Computed values

CdHfO3 (R-3) by r2SCAN -> high-frequency dielectric constant ε∞ (r2SCAN) 4.29
Ca6TiO8 (Fm-3m) by r2SCAN -> high-frequency dielectric constant ε∞ (r2SCAN) 3.58
Mg2HgZn2Se5 (I-4m2) by r2SCAN -> high-frequency dielectric constant ε∞ (r2SCAN) 6.04
ordered Mg0.5Cd0.5O (R-3m) by r2SCAN -> high-frequency dielectric constant ε∞ (r2SCAN) 4.18
Ag3SbO4 (P4122) by r2SCAN -> high-frequency dielectric constant ε∞ (r2SCAN) 6.06
O2RbSc (P6_3/mmc) by r2SCAN -> high-frequency dielectric constant ε∞ (r2SCAN) 3.76
RbLi2AsSe4 (I-42m) by r2SCAN -> high-frequency dielectric constant ε∞ (r2SCAN) 4.84
ordered ZnSe0.25S0.75 (P-43m) by r2SCAN -> high-frequency dielectric constant ε∞ (r2SCAN) 5.66
B2InO6Y (R-3) by r2SCAN -> high-frequency dielectric constant ε∞ (r2SCAN) 3.30
ordered Hg0.5Zn0.5Te (P-4m2) by r2SCAN -> high-frequency dielectric constant ε∞ (r2SCAN) 10.44
BaF5Ga (P2_12_12_1) by r2SCAN -> high-frequency dielectric constant ε∞ (r2SCAN) 2.33
MgZnO2 (P3m1) by r2SCAN -> high-frequency dielectric constant ε∞ (r2SCAN) 3.43
HfN4Zr2 (Cmcm) by r2SCAN -> high-frequency dielectric constant ε∞ (r2SCAN) 11.10
Sb2Se2S (R-3m) by r2SCAN -> high-frequency dielectric constant ε∞ (r2SCAN) 20.66
GaNaO4Si (Pna2_1) by r2SCAN -> high-frequency dielectric constant ε∞ (r2SCAN) 2.53
CdMg2S5Zn2 (Cm) by r2SCAN -> high-frequency dielectric constant ε∞ (r2SCAN) 4.67